First-principles data

Cl/Si(100)-(2×1) (1 Cl per dimer atom) vs a-HfO$_2$ (OH density 6.7 nm⁻²), initial uptake of MoO2Cl2 with no inhibitor, precursor at 10 Pa by transition-state theory on rev-vdW-DF2//r²SCAN+rVV10 (no better than guessing on published processes) (remark: this method missed its lab check on sticking probabilities; first steps on ideal surfaces, not a film's selectivity; one patch of a glass that a learned potential made; the limits are for a further step that takes 1 s or no time; this approach missed its lab check on selectivity) => lower limit of log10 of the uptake rate on Cl-terminated Si over that on HfO2 (250 °C) -15.3, lower limit of log10 of the uptake rate on Cl-terminated Si over that on HfO2 (400 °C) -15.8, lower limit of log10 of the uptake rate on Cl-terminated Si over that on HfO2 (550 °C) -15.8, upper limit of log10 of the uptake rate on Cl-terminated Si over that on HfO2 (250 °C) -8.4, upper limit of log10 of the uptake rate on Cl-terminated Si over that on HfO2 (400 °C) -7.6, upper limit of log10 of the uptake rate on Cl-terminated Si over that on HfO2 (550 °C) -6.7